Simulation summary

Q: What does DFT-r2SCAN give for LaZn2 [P-62m]?
A: The mean atoms-in-molecules (AIM) basin volume for La is 24.1 Å3 and the mean atoms-in-molecules (AIM) basin volume for Zn is 21.0 Å3.

Q: What does DFT-r2SCAN give for Zr6RhS2 [Pnnm]?
A: The Rh-site Vzz is 17.7 ×10²¹ V/m² and the electric field gradient asymmetry η at the rhodium nucleus is 0.24.

Q: What does r2SCAN+rVV10 give for Ba4NiI3 [P2/c]?
A: The number of 5p electrons per barium atom in filled states is 6.0, the normalized first moment of the occupied Ba 5p projected density of states about the VBM is -14.44 eV, the number of 3d electrons per nickel atom in filled states is 9.1, the normalized first moment of the occupied Ni 3d projected density of states about the VBM is -1.37 eV, the number of 5p electrons per iodine atom in filled states is 5.7 and the normalized first moment of the occupied I 5p projected density of states about the VBM is -5.09 eV.

Task: estimate the DFT-r2SCAN result for K2Th(BO3)2 [R-3m].
Answer: mean Bader charge on potassium atoms 0.86 e, mean Bader charge on thorium atoms 2.83 e, mean Bader charge on boron atoms 2.41 e and mean Bader charge on oxygen atoms -1.56 e

Q: What does r2SCAN+rVV10 give for TaTeBr9 [P21/m]?
A: The mean atoms-in-molecules (AIM) basin volume for Ta is 12.2 Å3, the mean atoms-in-molecules (AIM) basin volume for Te is 20.6 Å3 and the mean atoms-in-molecules (AIM) basin volume for Br is 36.2 Å3.

Task: estimate the DFT-r2SCAN result for Cs3LuSb2O6 [P-3m1].
Answer: calculated min. direct gap (incl. SOC) 3.05 eV

Task: estimate the r2SCAN+U+rVV10 result for CsAgCrCl6 [C2].
Answer: conduction-band effective mass 15.00 m0

Q: What does DFT-r2SCAN give for Sc2PdAl3 [P63/mmc]?
A: The E_form is -0.74 eV/atom.